Task: estimate the r²SCAN+rVV10 result for KMgAsI6 (P312).
Answer: ΔH_f -0.8 eV per atom